{"compound": "NbRh", "space_group": "Pm-3m", "system": "on the lattice of MnRh", "method": "vdW-DF-cx+SOC", "electronic DOS in a window of about ±0.2 eV centered on the Fermi energy [states/eV per atom]": 1.507}
{"compound": "AgCu2Al", "space_group": "P-6m2", "method": "LDA (VWN)", "electronic DOS in a window of about ±0.2 eV centered on the Fermi energy [states/eV per atom]": 0.220, "average band velocity magnitude at EF [10⁵ m/s]": 9.518}
{"compound": "AlB4N5", "space_group": "I-4m2", "method": "GFN1-xTB (tight binding)", "elastic stiffness coefficient c33 [GPa]": 547.4, "elastic stiffness coefficient c44 [GPa]": 226.1, "Voigt-Reuss-Hill Poisson ratio ν_VRH": 0.201, "Vickers hardness (empirical model) [GPa]": 33.59, "longitudinal sound speed in the polycrystalline material [km s⁻¹]": 13.27, "vt (polycrystal) [km s⁻¹]": 8.120}
{"compound": "Hg3SSe2", "space_group": "C2/c", "method": "r2SCAN+rVV10", "E_form [eV atom⁻¹]": -0.23}
{"compound": "AuPS2", "space_group": "Cm", "system": "+2.4% uniaxial strain along [001]", "method": "HSE06+D3", "mean atomic volume [Å³/atom]": 22.3}
{"compound": "TaNbPt2Pd8", "space_group": "C2/m", "system": "+3% uniaxial strain along [100]", "method": "CHGNet 0.3.0 (machine-learned potential)", "mean atomic volume [Å³/atom]": 15.7}
{"compound": "CaO2", "space_group": "C2/c", "system": "+3% uniaxial strain along [010]", "method": "r2SCAN", "maximum first-shell bond length around oxygen [Å]": 1.490, "avg. transverse strain εT [%]": -0.833}
{"compound": "AlCo3Ge2", "space_group": "P6/mmm", "method": "PBEsol+DMFT", "largest lasting magnetic moment of any d shell in the paramagnetic regime [μB]": 0.207, "largest instantaneous d-shell magnetic moment [μB]": 1.369, "quasiparticle mass enhancement factor m*/mb": 1.405}
{"compound": "Ta2MoSi6", "space_group": "C222", "method": "PET-OMat-S (machine-learned potential)", "E_form [eV atom⁻¹]": -0.46}
{"compound": "Au4CuSn", "space_group": "Cmmm", "method": "SCAN", "remark": "doubtful: it includes the strain energy of another functional's geometry", "E_form [eV atom⁻¹]": -0.01}
{"compound": "B4AsP3", "space_group": "P6_3mc", "method": "r2SCAN", "ρ_calc [g cm⁻³]": 3.615, "mean nearest-neighbor separation [Å]": 1.971, "lattice constant a [Å]": 6.463, "cell length c [Å]": 5.361, "mean interatomic distance between phosphorus and its 4 nearest neighbouring atoms [Å]": 1.969, "mean interatomic distance between arsenic and its 4 nearest neighbouring atoms [Å]": 2.054}
{"compound": "RbK3Na2P2", "space_group": "P3m1", "system": "on the lattice of RbK3Na2As2", "method": "LC-ωPBE", "remark": "without LO-TO splitting", "ω_max(Γ) [cm-1]": 197}
{"compound": "Ag2CdSiS3Se", "space_group": "Cm", "method": "r2SCAN", "electron band mass [m_e]": 0.19}
{"compound": "Sn2AlNbO6", "space_group": "Pmm2", "method": "MACE-MPA-0 (machine-learned potential)", "lowest zone-center optical phonon frequency (negative if imaginary) [cm-1]": -100.7}
{"compound": "CdGaAlSSe3", "space_group": "P1", "system": "-2% biaxial strain in the (001) plane", "method": "r2SCAN", "mean atomic volume [Å³/atom]": 24.9}
{"compound": "NaLiSe", "space_group": "F-43m", "method": "r2SCAN", "E_form [eV atom⁻¹]": -1.31}
{"compound": "YCoC", "space_group": "P42/mmc", "method": "r2SCAN", "computed electronic band gap [eV]": 0.00, "experimental value": "band gap 0 eV (a metal, no gap)"}
{"compound": "Ag2ZnSiS2Se2", "space_group": "Fmm2", "method": "PBEsol", "remark": "doubtful", "static dielectric constant ε0": 10.7}
{"compound": "CaMg2N2O8", "space_group": "P-3", "method": "r2SCAN", "computed electronic band gap [eV]": 5.56}
{"compound": "Fe5Ni", "space_group": "P4/mmm", "system": "-3% uniaxial strain along [001]", "method": "PBEsol", "remark": "not the ground state", "lowest zone-center optical phonon frequency (negative if imaginary) [cm-1]": 81.61}
{"compound": "Ca2NF (calcium nitride fluoride)", "space_group": "I4_1/amd", "method": "HSE06", "computed electronic band gap [eV]": 2.81}
{"compound": "LiSnBr3", "space_group": "P2_1/m", "system": "+3.38% shear strain between [100] and [010]", "method": "r2SCAN+D3(BJ)-ATM", "remark": "without LO-TO splitting", "ω_max(Γ) [cm-1]": 345}
{"compound": "KAlSe2", "space_group": "I-42d", "method": "DSH", "computed direct gap Eg,dir [eV]": 4.580}
{"compound": "ZnAl2S4 (zinc aluminum sulfide)", "space_group": "R-3m", "method": "r2SCAN+D3(BJ)", "remark": "doubtful", "cell length c [Å]": 36.28}
{"compound": "SrBiAsO6", "space_group": "P312", "system": "-1.2% biaxial strain in the (0001) plane", "method": "DSH", "computed electronic band gap [eV]": 5.20}
{"compound": "Ca2GaAl", "space_group": "Cmcm", "method": "r2SCAN+D3(BJ)-ATM", "E_form [eV atom⁻¹]": -0.42}
{"compound": "Cd3N2 (cadmium nitride)", "space_group": "P-3m1", "method": "PBEsol", "remark": "without LO-TO splitting", "ω_max(Γ) [cm-1]": 326}
{"compound": "CdInBiTe", "space_group": "R3m", "method": "PET-OMAD-S (machine-learned potential)", "shear modulus (VRH average) [GPa]": 14.23, "E_VRH [GPa]": 37.53, "elastic stiffness coefficient c11 [GPa]": 56.98, "elastic stiffness coefficient c12 [GPa]": 25.24, "elastic stiffness coefficient c13 [GPa]": 20.68, "elastic stiffness coefficient c33 [GPa]": 62.34}
{"compound": "Nb5In", "space_group": "P4/mmm", "system": "+3.6% biaxial strain in the (001) plane", "method": "r2SCAN", "lowest zone-center optical phonon frequency (negative if imaginary) [cm-1]": 87.86}
{"compound": "Pd7Cd", "space_group": "Fm-3m", "system": "+2.4% uniaxial strain along [110]", "method": "PBEsol", "mean atomic volume [Å³/atom]": 15.1}
{"compound": "YGaAlN3", "space_group": "P6_3mc", "method": "PET-MAD-S 1.6 (machine-learned potential)", "lowest zone-center optical phonon frequency (negative if imaginary) [cm-1]": 15.39, "lattice thermal conductivity (κxx + κyy + κzz)/3 at room temperature [W/mK]": 28.60, "lattice contribution to the thermal conductivity normal to the c axis at room temperature [W/mK]": 36.82, "κL,c(300 K) [W/mK]": 12.14, "isotropic average of the lattice thermal conductivity tensor at room temperature in the absence of isotopic disorder [W/mK]": 29.08}
{"compound": "Be2Au", "space_group": "Fd-3m", "method": "HISS+SOC", "electronic DOS in a window of about ±0.2 eV centered on the Fermi energy [states/eV per atom]": 0.106}